Hf6SiBi2 in No. 189 was studied in r2SCAN, where its mean atomic volume equals 22 Å3/atom. Within r2SCAN+U, HoCoB5O10 in P21/c is found to have a hole effective mass along the b axis of 35 mₑ and a m_h at 12° to [001] of 39 mₑ. Ta3Mn2Fe in P4/mmm was studied in r2SCAN, where its distance between the nearest tantalum and manganese atoms equals 2.63 Å and its distance between the nearest tantalum and iron atoms equals 2.64 Å. Sr2PbO4 (strontium orthoplumbate) in No. 55 was studied in r2SCAN, where its hydrostatic pressure coefficient of the energy gap equals 29.2 meV/GPa, its theoretical volume deformation potential of the band gap a_V equals -3.03 eV, its theoretical slope of the minimum direct gap vs. ln(V/V_0) equals -4.27 eV and its bulk modulus of elasticity equals 104 GPa. Ga2Ge2O7 in No. 14 was studied in r2SCAN, where its bulk modulus B equals 118 GPa. La2YPt2 in No. 127 was studied in r2SCAN, where its Pt 5d PDOS per atom integrated over occupied states equals 9.0 and its platinum 5d band centre (filled states only, Fermi level at zero) equals -3.51 eV. Within r2SCAN+rVV10, BaSeCl in No. 71 is found to have an E above hull of 26 meV/atom, a cohesive energy (E_coh) of 4.39 eV atom⁻¹ and a ρ of 4.18 g/cm^3. Within r2SCAN, Rh2PdZn3 in No. 123 (remark: metallic, and in good metals electrons carry most of the heat) is found to have a PBEsol Wiedemann-Franz electronic thermal conductivity κ_el at 300 K of 140 W/mK, a K/G of 2.40, a longitudinal speed of sound of 5.23 km s⁻¹, a transverse elastic wave velocity v_t of 2.71 km s⁻¹, an average elastic wave velocity v_m of 3.03 km s⁻¹, a Debye characteristic temperature of 379 K and a κ_L,min of 1.0 W/mK. Within r2SCAN, itsiite (Ba2CaSi4B2O14) is found to have an electron eff. mass (ab plane) of 0.58 mₑ and an electron m* (∥ c) of 0.53 mₑ. Y3Ga9Al2 in No. 71 was studied in r2SCAN, where its shear modulus equals 40.2 GPa, its modulus of elasticity equals 103 GPa, its Poisson's ratio equals 0.28, its ρ equals 6.00 g/cm^3, its bulk modulus of elasticity equals 78.8 GPa and its universal anisotropy factor A_U equals 0.30. Er6NiI10 in No. 2 was studied in r2SCAN+rVV10, where its K/G equals 1.43, its longitudinal speed of sound equals 2.65 km s⁻¹, its transverse elastic wave velocity v_t equals 1.59 km s⁻¹, its average elastic wave velocity v_m equals 1.76 km s⁻¹, its Debye characteristic temperature equals 160 K and its κ_L,min equals 0.30 W/mK. CsCl-type GdZn was studied in r2SCAN, where its spectral position of the reflectivity minimum equals 400 nm and its reflectance at the local minimum of the reflection spectrum equals 45 %. Within r2SCAN, InTiS2 in R-3m is found to have a main component V_zz of the EFG tensor at In of 7.71 ×10²¹ V/m², a η of the EFG at In of 0.01, an abs(C_Q) for In of 144 MHz, a highest NQR transition frequency for In of 24.0 MHz, a main component V_zz of the EFG tensor at Ti of -2.15 ×10²¹ V/m² and a η of the EFG at Ti of 0.00. Ba2ZnAs2 in No. 14 was studied in r2SCAN+rVV10, where its mean net atomic charge of Ba from Bader analysis equals 1.33 e, its mean net atomic charge of Zn from Bader analysis equals 0.17 e and its mean net atomic charge of As from Bader analysis equals -1.42 e. Within r2SCAN, NbNi9Si2 in No. 123 is found to have a distance between the nearest nickel and silicon atoms of 2.43 Å, a minimum Ni–Ni interatomic distance of 2.45 Å and a distance between the nearest niobium and nickel atoms of 2.51 Å. Within HSE06, CrAl2 in No. 62 is found to have a theoretical E_gap of 0.0 eV.